Simulation summary

rhombohedral Mg₂O₆SbY [R3], +1.2% shear, axes [0001] and [1-100]
functional: HSE06+BSE
binding energy of the lowest direct exciton: 0.741 eV
energy of the lowest bright exciton: 4.989 eV
refractive index at 589 nm with excitons: 1.961

tetragonal Co₂Sc₃Zn [P4/mmm]
functional: GGA-PBEsol
remark: not the ground state; doubtful
volume: 15.7 Å³ per atom

Co2B3 [P63/mmc]
functional: PBEsol+DMFT
largest lasting moment of a d shell in the paramagnet: 0.100 μB
largest instantaneous moment of a d shell: 1.421 μB
mass enhancement of the quasiparticles: 1.216

tetragonal Mo₅Ta₂Ti [I4/mmm], +0.8% [110] uniaxial strain
functional: EAM (force field)
energy relative to the unstrained cell: 0.837 meV/atom
uniaxial stress, positive in tension: 2.065 GPa

Ag6SeO6 [R-3]
functional: r2SCAN meta-GGA
volume: 13.7 Å³ per atom

monoclinic Se₂TeTi [Pm]
functional: rev-vdW-DF2
remark: doubtful: the average over energy may be far from the value at the Fermi level itself, and can even change the other way
density of states within about 0.2 eV of the Fermi level: 0.240 states/eV per atom

orthorhombic Al₂NZr [Cmmm]
functional: PET-OMAD-S (machine-learned potential)
formation energy: -0.66 eV per atom

rhombohedral CaH₄Ti [R-3m]
functional: HSE06 hybrid DFT
elastic constant C33: 193.6 GPa
elastic constant C44: 62.82 GPa
Poisson's ratio (Hill average): 0.222
longitudinal speed of sound in a polycrystal: 7.723 km/s
transverse speed of sound in a polycrystal: 4.616 km/s
elastic Debye temperature: 723.1 K